According to r²SCAN, the (100) surface of Ga8Al3 (C2/m) (8.5 Å film) (remark: doubtful: the cells may differ in a second way, such as a distortion that only some of them made, so their differences needn't come from the stated change) has a surface formation energy of 0.53 J/m2.
At the GGA-PBEsol level, the (100) surface plane of RhAgTe<sub>4</sub> (P2/m, No. 10) (film thickness 5.1 Å) shows a surface formation energy of 0.39 J/m2.
According to PET-OMAD-S (machine-learned potential), the (10-10) surface plane of ScCuGe (P-62m, No. 189) (film thickness 5.6 Å) has a surface formation energy of 1.82 J/m2.
According to LDA, the (11-20) surface plane of AlB2-type ScZn<sub>2</sub> (film thickness 6.4 Å) (remark: doubtful: it includes the strain energy of another functional's geometry) has a surface formation energy of 1.78 J/m2.